Calculated properties

DFT (PBEsol) run on Ni3Ir4 (space group I4/mmm, no. 139) finished: density = 17.81 g/cm3, mean distance to the closest neighbouring atom = 2.542 Å, lattice parameter a = 2.679 Å, c-axis lattice parameter = 24.55 Å, mean Ni-site bond distance (CN = 12) = 2.582 Å
r2SCAN meta-GGA run on LiAgPbSe2 (space group P2/c, no. 13) finished: density = 6.426 g/cm3, mean distance to the closest neighbouring atom = 2.616 Å, lattice parameter a = 7.171 Å, b = 4.773 Å, c-axis lattice parameter = 7.395 Å, conventional unit cell angle β = 101.5 degrees
r2SCAN meta-GGA run on Mg7Sn (space group Fm-3m, no. 225), ε_biax = +2% in the (001) plane finished: density = 2.623 g/cm3, mean distance to the closest neighbouring atom = 3.164 Å, shortest Mg nearest-neighbour distance = 3.164 Å, first-shell Mg bond distance (max.) = 3.230 Å, ε_zz (z normal to the (001) plane) = -2.206 %
DFT (PBEsol) run on YbFe2O4 (space group R-3m) (remark: doubtful) finished: density = 6.966 g/cm3, mean distance to the closest neighbouring atom = 1.951 Å
DFT (PBEsol) run on RuIr4Si5 (space group Cmmm, no. 65) finished: density = 12.92 g/cm3, mean distance to the closest neighbouring atom = 2.557 Å, lattice parameter a = 3.975 Å, b = 19.91 Å, c-axis lattice parameter = 3.282 Å, mean Ir-site bond distance (CN = 14) = 2.748 Å
r2SCAN meta-GGA run on YRu2Cd3 (space group P6/mmm, no. 191) finished: density = 8.744 g/cm3, mean distance to the closest neighbouring atom = 2.823 Å, lattice parameter a = 5.461 Å, c-axis lattice parameter = 4.619 Å, mean Cd-site bond distance (CN = 8) = 2.764 Å
DFT (PBEsol) run on MgInSnAs (space group P4mm) finished: density = 5.915 g/cm3, mean distance to the closest neighbouring atom = 2.815 Å, lattice parameter a = 3.757 Å, c-axis lattice parameter = 6.618 Å, mean As-site bond distance (CN = 12) = 3.224 Å
HSE06 hybrid DFT run on LuBiAl2O6 (space group P4/mmm, no. 123) finished: density = 8.742 g/cm3, mean distance to the closest neighbouring atom = 2.001 Å, lattice parameter a = 5.237 Å, c-axis lattice parameter = 3.698 Å, mean Bi-site bond distance (CN = 12) = 2.636 Å
r2SCAN+rVV10 run on MoPt2S6 (space group C2/m, no. 12) finished: density = 6.570 g/cm3, mean distance to the closest neighbouring atom = 2.398 Å, lattice parameter a = 12.32 Å, b = 3.481 Å, c-axis lattice parameter = 8.138 Å, conventional unit cell angle β = 100.7 degrees
r2SCAN meta-GGA run on Sc4PdPt2Ga (space group R-3m, no. 166) finished: density = 8.605 g/cm3, mean distance to the closest neighbouring atom = 2.830 Å, lattice parameter a = 4.668 Å, c-axis lattice parameter = 22.89 Å, mean Pt-site bond distance (CN = 14) = 3.050 Å
r2SCAN+rVV10 run on SnTiSe4 (space group C2/m, no. 12) finished: density = 5.458 g/cm3, mean distance to the closest neighbouring atom = 2.605 Å, lattice parameter a = 13.71 Å, b = 3.687 Å, c-axis lattice parameter = 6.555 Å, conventional unit cell angle β = 117.7 degrees
HSE06+D3 run on La2SiBr2 (space group R-3m) finished: density = 4.580 g/cm3, mean distance to the closest neighbouring atom = 3.064 Å, lattice parameter a = 4.389 Å, c-axis lattice parameter = 30.36 Å, mean Si-site bond distance (CN = 6) = 3.047 Å
DFT (PBEsol) run on Mn3Ni (space group I4/mmm, no. 139), P = 2 GPa (remark: doubtful) finished: density = 8.871 g/cm3, mean distance to the closest neighbouring atom = 2.448 Å, mean first-shell distance ⟨R⟩ for the Mn site = 2.562 Å
r2SCAN meta-GGA run on Zr4C3 (space group R-3m, no. 166) finished: density = 6.354 g/cm3, mean distance to the closest neighbouring atom = 2.290 Å, lattice parameter a = 3.343 Å, c-axis lattice parameter = 32.47 Å, mean first-shell distance ⟨R⟩ for the Zr site = 2.339 Å
DFT (PBEsol) run on CoAg7 (space group I4/mmm) finished: density = 10.58 g/cm3, mean distance to the closest neighbouring atom = 2.824 Å, lattice parameter a = 5.662 Å, c-axis lattice parameter = 7.968 Å, mean Co-site bond distance (CN = 12) = 2.827 Å
DFT (PBEsol) run on Ce3Te4 (space group I-43d, no. 220) finished: density = 7.553 g/cm3, mean distance to the closest neighbouring atom = 3.179 Å, lattice parameter a = 9.354 Å, mean Ce-site bond distance (CN = 8) = 3.238 Å [measured: a = 9.542 Å (Th3P4 type)]
r2SCAN meta-GGA run on Cu2ZnTiS2Se2 (space group Ama2, no. 40) finished: density = 4.720 g/cm3, mean distance to the closest neighbouring atom = 2.322 Å, lattice parameter a = 7.624 Å, b = 7.704 Å, c-axis lattice parameter = 11.08 Å
r2SCAN meta-GGA run on Ag4CoAl5 (space group P4/mmm, no. 123) finished: density = 6.774 g/cm3, mean distance to the closest neighbouring atom = 2.706 Å, lattice parameter a = 2.914 Å, c-axis lattice parameter = 18.06 Å, mean first-shell distance ⟨R⟩ for the Ag site = 2.899 Å
DFT (PBEsol) run on Pu4BiAs3 (space group Pm-3m, no. 221) finished: density = 11.31 g/cm3, mean distance to the closest neighbouring atom = 2.958 Å, lattice parameter a = 5.915 Å, mean As-site bond distance (CN = 6) = 2.958 Å
DFT (PBEsol) run on V2Mn3CoGe2 (space group R3m) finished: density = 8.584 g/cm3, mean distance to the closest neighbouring atom = 2.425 Å, lattice parameter a = 4.011 Å, c-axis lattice parameter = 19.62 Å, mean Ge-site bond distance (CN = 8) = 2.455 Å
r2SCAN meta-GGA run on Ga6NP4As (space group P3m1) finished: density = 4.559 g/cm3, mean distance to the closest neighbouring atom = 2.269 Å, lattice parameter a = 3.785 Å, c-axis lattice parameter = 18.52 Å, mean first-shell distance ⟨R⟩ for the Ga site = 2.317 Å
r2SCAN meta-GGA run on MgCu2GeTe4 (space group Amm2) finished: density = 5.319 g/cm3, mean distance to the closest neighbouring atom = 2.591 Å
r2SCAN meta-GGA run on TiAuTl2 (space group P4/mmm, no. 123) finished: density = 13.21 g/cm3, mean distance to the closest neighbouring atom = 3.044 Å, lattice parameter a = 4.444 Å, c-axis lattice parameter = 4.159 Å, mean Tl-site bond distance (CN = 12) = 3.077 Å
DFT (PBEsol) run on U3Si (space group I4/mcm) finished: density = 16.77 g/cm3, mean distance to the closest neighbouring atom = 2.830 Å, lattice parameter a = 5.911 Å, c-axis lattice parameter = 8.416 Å, shortest U nearest-neighbor distance = 2.788 Å [measured: density 15.6 g/cm³, a = 6.033, c = 8.691 Å (tetragonal, X-ray diffraction)]